DFT results

Ti4N2O5 [I4cm] / r²SCAN+D3(BJ)-ATM / electron effective mass: 1.05 m₀
HgMn3Se3Te [P3m1] / r²SCAN (remark: not the ground state) / electron effective mass: 0.08 m₀
C12H12N2Te2 [P-1] / HSE06+D3(BJ) / electron effective mass: 1.15 m₀
CaInAlSe4 [I-4], -2% equibiaxial strain in (100) / r²SCAN / electron effective mass: 0.32 m₀
C10H5Cl2NO2 [P-1], 2 GPa / r²SCAN-L (remark: doubtful) / electron effective mass: 6.98 m₀
SiN2 [Pa-3], +1.2% uniaxial strain along [001] / HSE / electron effective mass: 0.60 m₀
Sn2SSeTe2 [C2], C2 order with 50% unlike pairs / GGA-PBEsol / electron effective mass: 0.10 m₀
Pb4HgS5 [I4] / HSE / electron effective mass: 0.22 m₀
C5H10N10S2 [P-1] / rVV10 (remark: doubtful: two programs disagree under rVV10) / electron effective mass: 2.49 m₀
K4HgP2 [R-3m], +1% biaxial strain in the (11-20) plane / LDA / electron effective mass: 0.29 m₀
zirconium titanate [P-421m], -1% [001] uniaxial strain / GGA-PBEsol (remark: doubtful) / electron effective mass: 1.16 m₀
HfTeHI [R3m], shear strain of +2.25% between the [1-100] and [0001] directions / SOGGA11 (remark: doubtful) / electron effective mass: 0.74 m₀
C6H12N2S4 [P-1], 1 GPa / HISS (remark: doubtful) / electron effective mass: 0.58 m₀
orthorhombic lanthanum tantalate / r²SCAN / electron effective mass: 1.51 m₀
C10H24As2O4 [C2/m] / HSE06+D3(BJ) (remark: doubtful) / electron effective mass: 1.51 m₀
Ba2CdSeO6 [Fm-3m] / TASK / electron effective mass: 0.25 m₀